* La4Ag3Zn [P4/mmm], at 4 GPa: HSE06 lowest optical phonon at the zone centre (negative if imaginary) 42.53 cm⁻¹